Simulation summary

Within SCAN, Y2LuScTa4O16 [C2] (remark: doubtful: it includes the strain energy of another functional's geometry) is found to have an energy of mixing ΔE_mix (reference states: YScTa₂O₈ and YLuTa₂O₈, both in space group C2) of 0.695 meV atom⁻¹.